When an unsupported 8-cation-layer HfO2 (201) slab cleaved from the antipolar Pbca phase (H2O adsorbed on both surfaces at 6 per 74 Å² each, indexed to lattice parameters 10.0, 5.2 and 5.0 Å) is calculated with one-shot HSE06 on r²SCAN+rVV10 orbitals and geometries (remark: the same calculation in r2SCAN+rVV10 missed its lab check), the surface formation energy (mean of both faces, relative to the crystal and free H2O at 0 K) is -0.05 J m-2 and the energy of adsorption on the initially bare film, per H2O (negative when energetically favoured) is -1.265 eV. When an unsupported 4-cation-layer Hf0.5Zr0.5O2 (010) slab cleaved from the antipolar Pbca phase (indexed with a = 10.0 Å, b = 5.2 Å, c = 5.1 Å, alternating Hf/Zr layers, no adsorbates) is calculated with one-shot HSE06 on r²SCAN+rVV10 orbitals and geometries (remark: not checked against measurements; it may have no barrier to the lower form; only metastable), the surface formation energy (mean of both faces) is 1.61 J m-2 and the ΔE_tot w.r.t. the bulk P21/c phase is 691.8 meV per cation. When a free-standing (110) film of 8 cation layers cut from polar orthorhombic (Pca21) ZrO2 (polar axis c, with 3 × (O replaced by 2 F) on each face per 37 Å² cell) is calculated with PBEsol on r²SCAN+rVV10 geometries (remark: not checked against measurements; it may have no barrier to the lower form; only metastable), the surface formation energy (mean of both faces, relative to the crystal and free HF and H2O at 0 K) is -0.92 J m-2, the E_rel w.r.t. bulk monoclinic P21/c, HF(g) and H2O(g) at 0 K is -215.6 meV per cation and the abs(E_vac(top face) − E_vac(bottom face)) is 0.00 eV.